Within r²SCAN+rVV10, Ga(Cu) in cubic CaCu3Ir4O12 (space group Im-3) (1 in 6) is found to have a density of states N(E) averaged over approximately E_F ± 0.4 eV of 0.517 states/eV per atom.
An atomically thin sheet of monoclinic PbMn2Br6 (space group C2/m) (1 layer) was studied in r²SCAN+D3(BJ), where its net spin moment equals 1.11 μ_B/atom.
Within HSE06, the (101) facet of tetragonal PdZnIn4 (space group P4/mmm) (11.1 Å film) is found to have a vacuum work function of 4.06 eV.
The (100) facet of tetragonal In4AlP4Sb (space group I-4m2) (8.4 Å film) was studied in r²SCAN (remark: doubtful: it includes the strain energy of another functional's geometry), where its E_surf equals 0.64 J/m².